Computed values

| compound | symmetry | case | theory | result |
|---|---|---|---|---|
| lithium niobium osmium sulfide Li₂NbOsS₆ | R3̄ | under 4 GPa | GGA-PBEsol | change in volume -5.277 % |
| tungsten molybdenum silicide W₂MoSi₆ | C222 | (100) biaxial strain, ε = -2.4% | PET-OMat-S (machine-learned potential) | lowest optical phonon at the zone centre (negative if imaginary) 144.7 cm⁻¹ |